First-principles data

Task: estimate the DFT-r2SCAN result for Zn2SSe [P3m1].
Answer: calculated bandgap 2.08 eV

Task: estimate the HSE06@PBE result for ZnSnO2 [P4/nmm].
Answer: calculated bandgap 1.90 eV

Task: estimate the RPBE result for MnSbO₃ [R3m] ((0001) in-plane biaxial strain of -2%).
Answer: calculated bandgap 0.00 eV

Q: What does DFT-HSE06 give for TiSnPb₂O₆ [P4mm] (pressure: 6 GPa)?
A: The calculated bandgap is 2.94 eV.

Q: What does DFT-PBEsol give for ordered Hf₀.₂₅Zr₀.₇₅O₂ [Pmm2] ((100) in-plane biaxial strain of -2%)?
A: The calculated bandgap is 3.93 eV.

Q: What does DFT-PBEsol give for Ge3Sb2Se3Te3 [C2/m] (+1.6% biaxial strain in the (001) plane)?
A: The calculated bandgap is 0.00 eV.

Q: What does DFT-PBE give for TaMo3N4 [P2/m] (+2.25% uniaxial strain along [001])?
A: The calculated bandgap is 0.00 eV.

Q: What does DFT-PBEsol give for GaInY₂O₆ [P6̄m2] ((0001) in-plane biaxial strain of +3%)?
A: The calculated bandgap is 2.30 eV.

Task: estimate the MS2 result for Hf₃Si₃N₈ [P6̄].
Answer: calculated bandgap 2.55 eV

Task: estimate the DFT-PBEsol result for SnCdAu₂Se₄ [I4̄2m].
Answer: calculated bandgap 0.00 eV

Task: estimate the DFT-r2SCAN result for ScSbO₃ [R3̄].
Answer: calculated bandgap 3.02 eV

Task: estimate the GW (G₀W₀@PBE) result for InAlAs2 [P-4m2] (on the lattice of InAlP2).
Answer: calculated bandgap 1.72 eV